Computed values

SevenNet-l3i5 (machine-learned potential) run on Li3 O4 Os1 in C2/m (remark: not the ground state) finished: mean atomic volume = 9.4 Å³/atom
GGA-PBEsol run on Hf3 Pt1 Se8 in C2/m, neutral Va_{Se} (site 3 of 4), supercell size: 36 atoms finished: maximum local spin moment = 0.000 μB
r²SCAN run on N3 Nb1 Ta5 in R3, neutral Va_{Nb}, supercell size: 36 atoms finished: density of states within about 0.4 eV of the Fermi energy = 0.388 states/eV per atom
DFT-LDA run on MnFe2 in Fmmm, (001) surface, 6.0 Å film finished: net magnetization = 1.65 Bohr magnetons per atom
PET-OMat-S (machine-learned potential) run on Co3 Zn1 in P4/mmm finished: mean atomic volume = 11.5 Å³/atom
GGA-PBEsol run on O5 S2 Ti2 Y2 in I4/mmm, (101) surface, 11.1-Å-thick slab finished: surface formation energy = 1.00 J/m2
DFT-LDA run on As2 Ba1 Sb1 in C2/m, Bi_{Sb}, substitution level 1/8 (remark: doubtful: it includes the strain energy of another functional's geometry) finished: energy of substitution = 0.22 eV
SevenNet-l3i5 (machine-learned potential) run on ordered Hf0.8Ti0.2N in I4/m, (110) surface, 14.9-Å-thick slab finished: surface formation energy = 1.95 J/m2
r²SCAN run on CuMoO4-III in P-1, (001) surface, 11.6 Å film (remark: not the ground state; doubtful: two programs disagree under PBEsol) finished: maximum local spin moment = 0.689 μB
r²SCAN run on C1 N1 Ta4 in C2/m, neutral N_{i}, supercell size: 36 atoms finished: density of states within about 0.4 eV of the Fermi energy = 0.345 states/eV per atom
LAK run on Ag3 Hf1 Na1 S4 in P-43m, neutral Va_{Ag}, vs. pure elements, 36 atoms/cell (remark: doubtful: it includes the strain energy of another functional's geometry) finished: E_form = 1.26 eV
r2SCAN+SOC run on NbTi2Sn2S10 in C2/m, sheet, 1 layer finished: density of states within about 0.2 eV of the Fermi energy = 0.162 states/eV per atom